Calculated properties

formula	case	theory	remark	total energy relative to the wurtzite structure [meV per formula unit]
layered hexagonal GaN co-doped with 25 cat% Ca and 25 cat% Ge, held flat	σ = 0, single SQS configuration, Ga24Ca12Ge12N48	HSE06 on r2SCAN+rVV10 geometries	not checked against measurements	352.8
titanium-doped zinc blende ZnO, 4.17% of cation sites, with vacancy compensation on 4.17% of cation sites	σ = 0, single SQS configuration, Zn44Ti2O48	DFT-PBEsol	not checked against measurements	15.5
rock salt Al0.75Sc0.25N with C on 4.17% of the anion sites and O on 4.17% of the anion sites	σ = 0, single SQS configuration, Al36Sc12C2N44O2	HSE06 on r2SCAN+rVV10 geometries	the same calculation in r2SCAN+rVV10 missed its lab check	178.9
rock salt AlN with Be on 18.8% of the cation sites and compensating vacancies on 6.25% of the N sites	stress-free, one quasi-random Al39Be9N45 cell	DFT (LDA)	the same calculation in r2SCAN+rVV10 missed its lab check	208.0
rock salt ZnO with Na on 25% of the cation sites and Al on 25% of the cation sites	stress-free, one quasi-random Zn24Na12Al12O48 cell	DFT-PBEsol	the same calculation in r2SCAN+rVV10 missed its lab check	-18.9
Ca+Zr co-substituted Al0.75Sc0.25N in the zinc blende structure (cation site fractions: Ca 8.33%, Zr 8.33%)	σ = 0, single SQS configuration, Al28Sc12Zr4Ca4N48	HSE06 on r2SCAN+rVV10 geometries	not checked against measurements	130.4
rock salt Al0.67Sc0.33N with Mg on 8.33% of the cation sites and Si on 8.33% of the cation sites	stress-free, one quasi-random Al24Sc16Si4Mg4N48 cell	HSE06 on r2SCAN+rVV10 geometries	the same calculation in r2SCAN+rVV10 missed its lab check	140.3
rock salt AlN with Mg on 37.5% of the cation sites and Mo on 12.5% of the cation sites	stress-free, one quasi-random Al24Mg18Mo6N48 cell	DFT (LDA)	the same calculation in r2SCAN+rVV10 missed its lab check; an electronic state is unsure; a structure has almost no gap, so the k-mesh may be too coarse	-89.2
ZnO with 4.17% cation-site Sn doping compensated by 4.17% cation-site vacancies in the layered-hexagonal (h-BN-type) phase, layers held planar	σ = 0, single SQS configuration, Zn44Sn2O48	HSE06 on r2SCAN+rVV10 geometries	not checked against measurements	76.6
ZB AlN containing 8.33% iron (cation basis)	σ = 0, single SQS configuration, Al44Fe4N48	r2SCAN+rVV10	not checked against measurements	44.1
NaCl-type AlN with Y substituting 16.7% of the cations	σ = 0, single SQS configuration, Al40Y8N48	DFT-r2SCAN	the same calculation in r2SCAN+rVV10 missed its lab check	367.7
calcium and tin co-doped AlN, rocksalt phase, at 25% and 25% of the cation sites, respectively	σ = 0, single SQS configuration, Al24Ca12Sn12N48	DFT (LDA)	the same calculation in r2SCAN+rVV10 missed its lab check	138.4
ZB ZnS containing 33.3% magnesium (cation basis)	σ = 0, single SQS configuration, Zn32Mg16S48	r2SCAN+rVV10	not checked against measurements	0.3
layered hexagonal ZnO alloyed with Ca (41.7% of the cation sublattice), flat layers imposed	σ = 0, single SQS configuration, Zn28Ca20O48	DFT (LDA)	not checked against measurements	27.5
zinc blende ZnO with Na on 8.33% of the cation sites and In on 8.33% of the cation sites	stress-free, one quasi-random Zn40Na4In4O48 cell	HSE06 on r2SCAN+rVV10 geometries	not checked against measurements	18.3
GaN in the sodium chloride structure with Mg occupying 18.8% of the cation positions and 6.25% of the N positions left vacant to balance the charge	σ = 0, single SQS configuration, Ga39Mg9N45	DFT-PBEsol	the same calculation in r2SCAN+rVV10 missed its lab check	422.4
cubic (B1) Al0.75Sc0.25N with 2.08% cation-site Be and 2.08% anion-site O substitution	σ = 0, single SQS configuration, Al35Sc12BeN47O	DFT-PBEsol	the same calculation in r2SCAN+rVV10 missed its lab check	83.4
Ga+Y co-substituted AlN in the zinc blende structure (cation site fractions: Ga 8.33%, Y 8.33%)	σ = 0, single SQS configuration, Al40Ga4Y4N48	DFT-r2SCAN	not checked against measurements	52.1
Sr+Ti co-substituted AlN in the zinc blende structure (cation site fractions: Sr 12.5%, Ti 12.5%)	σ = 0, single SQS configuration, Al36Sr6Ti6N48	HSE06 on r2SCAN+rVV10 geometries	not checked against measurements	66.4
layered hexagonal GaN co-doped with 4.17 cat% Zn and 4.17 cat% Sn, held flat	σ = 0, single SQS configuration, Ga44Zn2Sn2N48	DFT-r2SCAN	not checked against measurements	467.5
gallium and lanthanum co-doped AlN, rocksalt phase, at 12.5% and 12.5% of the cation sites, respectively	σ = 0, single SQS configuration, Al36Ga6La6N48	HSE06 on r2SCAN+rVV10 geometries	the same calculation in r2SCAN+rVV10 missed its lab check	498.5
layered hexagonal GaN co-doped with 25 cat% Sr and 25 cat% Ti, held flat	σ = 0, single SQS configuration, Ga24Sr12Ti12N48	DFT (LDA)	not checked against measurements	250.4
layered hexagonal GaN alloyed with Dy (4.17% of the cation sublattice), flat layers imposed	σ = 0, single SQS configuration, Ga46Dy2N48	HSE06 on r2SCAN+rVV10 geometries	not checked against measurements	457.8
zinc-blende-phase Al0.75Sc0.25N alloyed with As on 8.33% of the anion sublattice	σ = 0, single SQS configuration, Al36Sc12N44As4	DFT (LDA)	not checked against measurements	108.4
Na+In co-substituted ZnO in the zinc blende structure (cation site fractions: Na 25%, In 25%)	σ = 0, single SQS configuration, Zn24Na12In12O48	DFT (LDA)	not checked against measurements; a structure has almost no gap, so the k-mesh may be too coarse	47.4
B+Y co-substituted AlN in the zinc blende structure (cation site fractions: B 8.33%, Y 8.33%)	σ = 0, single SQS configuration, Al40B4Y4N48	r2SCAN+rVV10	not checked against measurements	51.6
Al0.75Sc0.25N in the zinc blende structure with silicon occupying 4.17% of the cation sites and carbon 4.17% of the anion sites	σ = 0, single SQS configuration, Al34Sc12Si2C2N46	HSE06 on r2SCAN+rVV10 geometries	not checked against measurements	98.9
layered hexagonal GaN co-doped with 25 cat% Mg and 25 cat% Ge, held flat	σ = 0, single SQS configuration, Ga24Mg12Ge12N48	r2SCAN+rVV10	not checked against measurements	377.1
calcium and tin co-doped GaN, rocksalt phase, at 25% and 25% of the cation sites, respectively	σ = 0, single SQS configuration, Ga24Ca12Sn12N48	DFT (LDA)	the same calculation in r2SCAN+rVV10 missed its lab check	225.9
nonpolar layered hexagonal Al0.75Sc0.25N with its layers held flat and beryllium substituting for 8.33% of the cations and oxygen for 8.33% of the anions	σ = 0, single SQS configuration, Al32Sc12Be4N44O4	DFT (LDA)	not checked against measurements	74.3
rock salt GaN with As on 2.08% of the anion sites	fully relaxed Ga48N47As supercell	DFT-PBEsol	the same calculation in r2SCAN+rVV10 missed its lab check	882.1
rock salt ZnO with Na on 4.17% of the cation sites and In on 4.17% of the cation sites	stress-free, one quasi-random Zn44Na2In2O48 cell	DFT (LDA)	the same calculation in r2SCAN+rVV10 missed its lab check	165.6